First-principles data

GeZrO3 in I4/m, at 1.5 GPa by DFT (LDA) -> conduction-band effective mass 0.42 m_0
cubic barium titanate (BaTiO3) in Pm-3m, cubic, on the lattice of BaSnO3 by HSEsol -> theoretical band gap 2.85 eV; vs measured: unstrained BaTiO3 (Pm-3m): band gap = 3.41 eV (thermal gap from high-temperature equilibrium conductivity (above 600 C), conductivity minimum vs PO2)
Pb2HfTiO6 in P4mm by DFT-PBE -> theoretical band gap 2.45 eV
monoclinic Ga2AlN3 in Cc, monoclinic by PBEsol+D3(BJ) (remark: doubtful: it includes the strain energy of another functional's geometry) -> formation energy per atom -0.88 eV/atom
trigonal GeBi3SbTe7 in P3m1, trigonal by HSE06@PBE -> theoretical band gap 0.79 eV
C15 YIr2 in Fd-3m, cubic, +1% biaxial strain in the (001) plane by PBE+rVV10L -> theoretical band gap 0.00 eV; vs measured: unstrained YIr2 (Fd-3m): band gap = 0 eV (a metal, no gap)
trigonal Ga5AlBi6 in P3m1, trigonal by PET-OMAD-S (machine-learned potential) (remark: without LO-TO splitting) -> highest optical phonon frequency at Γ 272 cm^-1
tetragonal AlNbRu6 in P4/mmm, tetragonal, +2.4% biaxial strain in the (001) plane by DFT-PBEsol -> atomic volume 14.1 Å3/atom